First-principles data

| crystal | system | functional | remark | log10 of the uptake rate on Co(0001) over that on SiOCH (250 °C) | log10 of the uptake rate on Co(0001) over that on SiOCH (350 °C) |
|---|---|---|---|---|---|
| clean Co(0001) vs. SiOCH modelled as methylated a-SiO2 with 2.8 Si-CH3/nm² and 1.4 OH/nm² | initial uptake of bis(ethylcyclopentadienyl)ruthenium after the inhibitor butanal (100 Pa; a full layer wherever it stays), precursor at 10 Pa | transition-state theory on rev-vdW-DF2//r2SCAN+rVV10 (no better than guessing on published processes) | this method missed its lab check on sticking probabilities; first steps on ideal surfaces, not a film's selectivity; one patch of a glass that a learned potential made; the slab may have a lower form; this approach missed its lab check on selectivity; uptake on Co(0001) is rough; uptake on SiOCH may be too high | -23.7 | -20.6 |